crystal; system; method; remark; ZPE(TS) − ZPE(adsorbed state) [eV]; zero-point energy correction to the transition-state energy, relative to the separated reactants [eV]; zero-point energy contribution to the adsorption energy prior to reaction [eV]; ZPVE correction to ΔE_rxn (product relative to separated reactants) [eV]
amorphous SiO2 with 1.4 free OH per nm²; ligand transfer O* + COCl2 → O-COCl* + Cl*, which hands Cl to a top Si atom (originally bonded to 4 O), 1.45 nm² cell; r2SCAN+rVV10; "one patch of a glass that a learned potential made; the site is in a strained three-membered ring; the surface is metastable, as it has a lower form"; -0.03; 0.01; 0.04; 0.05